DFT results

pristine platinum (111) substrate, Cl atom (bonded to 3 Pt of the surface) of the adsorbed product of the step SiCl4 → SiCl3* + Cl*, adsorbate coverage of 0.94 per nm² by PBEsol ΔSCF on r2SCAN+rVV10 geometries (remark: its lab check passed, but had no case like this; the program warned about the relaxation's electronic state; the product may have lower forms) -> core-level Cl 2p3/2 binding energy (from the Fermi level, calibrated to one measured line) 198.57 eV
α-cristobalite SiO2(101), 4.9 Si-H nm⁻², Cl atom (bonded to Al; one of 3 alike) of intact adsorbed AlCl3, adsorbate coverage of 0.61 per nm² by PBEsol ΔSCF on r2SCAN+rVV10 geometries (remark: its lab check passed, but had no case like this) -> core-level Cl 2p3/2 binding energy (from the vacuum level of the adsorbate-free surface, calibrated to one measured line) 204.40 eV
pristine GaAs (110) facet, Cl atom (bonded to Al, and to Ga of the surface) of intact adsorbed AlMe2Cl, adsorbate coverage of 0.74 per nm² by PBEsol ΔSCF on r2SCAN+rVV10 geometries (remark: its lab check passed, but had no case like this) -> core-level Cl 2p3/2 binding energy (from the vacuum level of the adsorbate-free surface, calibrated to one measured line) 204.00 eV
hydroxylated wurtzite ZnO(0001), with 5.6 bridging OH per nm², Cl atom (bonded to Al, and to Zn of the surface; Cl-Al 2.46 Å, Cl-surface Zn 2.63 Å) of intact adsorbed AlCl3, coverage 0.92 per nm² by PBEsol ΔSCF on r2SCAN+rVV10 geometries (remark: its lab check passed, but had no case like this; the slab has an unscreened polarization field; partly dissociated, with a bond stretched by over 18%; the slab's own field lowers the top's lines by roughly 0.2 eV against the substrate's; at best metastable, as a reacted form is lower; a bond of the surface opens) -> core-level Cl 2p3/2 binding energy (from the vacuum level of the adsorbate-free surface, calibrated to one measured line) 201.43 eV
pristine TiN (100) facet, Cl atom (in CH3AlCl; bonded to Al, and to Ti of the surface) of the adsorbed product of the step AlMe2Cl → AlMeCl* + Me*, adsorbate coverage of 0.86 per nm² by r2SCAN ΔSCF on r2SCAN+rVV10 geometries (remark: its lab check passed, but had no case like this; the program warned about the relaxation's electronic state; the product may have lower forms) -> core-level Cl 2p3/2 binding energy (from the Fermi level, calibrated to one measured line) 199.64 eV
bare NiSi(010), in the setting Pnma, whose b is the shortest axis, Cl atom (bonded to Si) of intact adsorbed SiMe2Cl2, coverage 0.89 per nm² by r2SCAN ΔSCF on r2SCAN+rVV10 geometries (remark: its lab check passed, but had no case like this; the thin slab distorts; the surface is metastable, as it has a lower form; at best metastable, as a reacted form is lower) -> core-level Cl 2p3/2 binding energy (from the Fermi level, calibrated to one measured line) 200.41 eV
hydroxylated m-HfO2(-111) with terminal and bridging OH coverages of 2.3 and 2.3 nm⁻², Cl atom (bonded to In) of intact adsorbed InCl3, adsorbate coverage of 0.76 per nm² by PBEsol ΔSCF on r2SCAN+rVV10 geometries (remark: its lab check passed, but had no case like this) -> core-level Cl 2p3/2 binding energy (from the vacuum level of the adsorbate-free surface, calibrated to one measured line) 203.44 eV
F-terminated Si(100)-(2×1) (one F per dimer atom), Cl atom (bonded to Ta; Cl-Ta 2.37 Å; one of 4 alike) of intact adsorbed TaCl5, adsorbate coverage of 0.85 per nm² by PBEsol ΔSCF on r2SCAN+rVV10 geometries (remark: its lab check passed, but had no case like this) -> core-level Cl 2p3/2 binding energy (from the vacuum level of the adsorbate-free surface, calibrated to one measured line) 204.69 eV
Si0.5Ge0.5(100), with OH on each dimer's Si and H on its Ge, on alternate sides of the row, Cl atom (bonded to Si of the surface) of reacted Cl2 (split into Cl (on Ge) and Cl (on Si)), coverage 0.82 per nm² by PBEsol ΔSCF on r2SCAN+rVV10 geometries (remark: one random arrangement of the alloy; other products may be lower) -> core-level Cl 2p3/2 binding energy (from the vacuum level of the adsorbate-free surface, calibrated to one measured line) 203.62 eV
amorphous InGaZnO4 surface at a coverage of 6.9 OH per nm², Cl atom (in AlCl; bonded to Al; accepting an H bond from O) of the adsorbed product of the step O-H* + O-AlMeCl* → (O)2AlCl* + CH4 (earlier: AlMe2Cl monomer binds at O-H and loses Me as CH4), adsorbate coverage of 0.86 per nm² by HSE06 ΔSCF on r2SCAN+rVV10 geometries (remark: its lab check passed, but had no case like this; one small patch, and a learned potential made the glass; the surface is metastable, as it has a lower form; the product may have lower forms) -> core-level Cl 2p3/2 binding energy (from the vacuum level of the adsorbate-free surface, calibrated to one measured line) 203.36 eV
all-amorphous Al2O3-on-InGaZnO4 stack, added Cl atom (bonded to 2 Al at 2.36 to 2.42 Å with an angle of 109°; 0.3 Å into the amorphous Al2O3 from the interface) at an O vacancy with added 2 Cl (charge 0; 0.4 Å into the amorphous InGaZnO4 from the interface) in a stack by PBEsol ΔSCF on HSE06 geometries (remark: atoms' shifts narrowly missed their lab check; one small model of the interface; includes a wider rearrangement of the stack) -> core-level Cl 2p3/2 binding energy (on a scale that puts the mean O 1s line of the amorphous Al2O3 at 531 eV, calibrated to one measured line of each element) 198.78 eV
pristine rhodium (111) substrate, Cl atom (in Cl3W; bonded to W, and to Rh of the surface) of the adsorbed product of the step WCl4* → WCl3* + Cl* (earlier: WCl5 dissociates at its bond to Cl), adsorbate coverage of 1.01 per nm² by PBEsol ΔSCF on r2SCAN+rVV10 geometries (remark: its lab check passed, but had no case like this; the product may have lower forms) -> core-level Cl 2p3/2 binding energy (from the Fermi level, calibrated to one measured line) 198.86 eV